First-principles data

An O atom (bonded to 3 In and 1 Zn at 2.02 to 2.35 Å) in amorphous phase of InGaZnO4 (3 K/ps quench) (pristine, quenched model 1) was studied in r²SCAN with semicore states (remark: such values missed their lab check; a learned potential made the glass), where its quadrupole coupling C_Q of ¹⁷O equals -1.87 MHz.